First-principles data

Sr2La3N3H4 (space group No. 139) / DFT-r2SCAN / density: 5.24 g/cm³ / cohesive energy: 4.30 eV/atom
GeAs4S4 (space group No. 88) / r2SCAN+rVV10 / density: 3.82 g/cm³ / energy above competing phases: 61 meV/atom / cohesive energy: 3.32 eV/atom
MgAg3 (space group No. 74) / DFT-r2SCAN / density: 8.23 g/cm³ / energy above competing phases: 22 meV/atom / cohesive energy: 2.69 eV/atom / states at Fermi level: 0.26 per eV per atom
RhHg2 (space group I4/mmm) / DFT-r2SCAN / density: 14.83 g/cm³ / energy above competing phases: 202 meV/atom / cohesive energy: 1.98 eV/atom / states at Fermi level: 0.37 per eV per atom
AgO (space group No. 12) / r2SCAN+rVV10 / density: 7.94 g/cm³ / energy above competing phases: 20 meV/atom / cohesive energy: 3.18 eV/atom / states at Fermi level: 0.23 per eV per atom [observed: AgO (P21/c): density = 7.44 g/cm³ (298 K)]
CsLiMoO4 (space group No. 8) / r2SCAN+rVV10 / density: 3.60 g/cm³ / energy above competing phases: -8 meV/atom / cohesive energy: 5.17 eV/atom
MgB5 (space group No. 12) / DFT-r2SCAN / density: 2.26 g/cm³ / cohesive energy: 5.39 eV/atom / states at Fermi level: 0.118 per eV per atom
Mg3ZrHg5 (space group No. 107) / r2SCAN+rVV10 / density: 10.50 g/cm³ / energy above competing phases: 22 meV/atom / cohesive energy: 1.90 eV/atom / states at Fermi level: 0.40 per eV per atom
Na2CuSn14As2 (space group No. 216) / DFT-r2SCAN / density: 4.88 g/cm³ / energy above competing phases: 95 meV/atom / states at Fermi level: 0.18 per eV per atom
AlTi2O5 (space group No. 63) / DFT-r2SCAN / density: 3.88 g/cm³ / energy above competing phases: 27 meV/atom / cohesive energy: 6.65 eV/atom / states at Fermi level: 0.26 per eV per atom
CaMg2TeBr4 (space group No. 164) / r2SCAN+D3 / density: 3.89 g/cm³ / energy above competing phases: 42 meV/atom
LiBeN (space group No. 14) / DFT-r2SCAN / density: 1.97 g/cm³ / energy above competing phases: -84 meV/atom / cohesive energy: 4.39 eV/atom
CsRbBr6 (space group No. 4) / DFT-r2SCAN / density: 3.72 g/cm³ / energy above competing phases: 6 meV/atom / cohesive energy: 2.25 eV/atom
NH3 (space group No. 194) / r2SCAN+rVV10 / density: 0.72 g/cm³ / energy above competing phases: 101 meV/atom / cohesive energy: 3.21 eV/atom [observed: NH3 (solid, P213): density = 0.817 g/cm³ (195.4 K, solid at melting point)]
VW2AlC2 (space group P63/mmc) / DFT-r2SCAN / density: 11.04 g/cm³ / cohesive energy: 6.77 eV/atom / states at Fermi level: 0.572 per eV per atom
Ni3GaAl3Si2 (space group No. 119) / DFT-r2SCAN / density: 5.02 g/cm³ / energy above competing phases: 28 meV/atom / cohesive energy: 4.58 eV/atom / states at Fermi level: 0.36 per eV per atom